| compound | space group | system | theory | result |
|---|---|---|---|---|
| Be4Zn2Se5Te | P3m1 | +1% biaxial strain in the (0001) plane | r²SCAN | volume 20.3 A^3/atom |
| InRhF₆ | R3̄, no. 148 | - | HSE | electron effective mass 1.33 m_e |